First-principles data

At the r²SCAN+rVV10 level, hexagonal BaNiO3 (11-20) with a cubic RbCl (100) overlayer shows a work of separation of 0.619 J/m², a shortest distance across of 2.72 Å and an interface dipole of -0.689 eV.
According to r²SCAN+rVV10, orthorhombic Ag2GeS3 (110) with a cubic BaF2 (110) overlayer has a work of separation of 0.465 J/m², a shortest distance across of 1.81 Å and an interface dipole of -1.38 eV.
At the r²SCAN+rVV10 level, Mo(110) on Ga2O3(100) (β-gallia structure) (remark: this method failed a lab check: a work of adhesion's change between two substrates) shows a work of separation of 1.73 J/m², a work of adhesion (at most twice the metal's surface energy) of 1.73 J/m² and a contact angle of 119 degrees.
According to r²SCAN+rVV10, Fm-3m Al(111) on P21/c La2SiO5(100) (remark: this method failed a lab check: work of separation) has a work of separation of 1.03 J/m².